Q: What does GGA-PBEsol give for tetragonal O8 Sc1 V2 Y1 (I-4)?
A: The E_f is -3.02 eV/atom.

Task: estimate the HSE result for tetragonal Hg2 In3 Li3 Te8 (P-4).
Answer: E_f -0.65 eV/atom

Q: What does PBEsol+D3(BJ) give for Cs3RbTe2 (P-4m2) (remark: doubtful: it includes the strain energy of another functional's geometry)?
A: The E_f is -1.00 eV/atom.

Q: What does DFT-LDA give for Nb2TeSe3 (P3m1)?
A: The E_f is -0.80 eV/atom.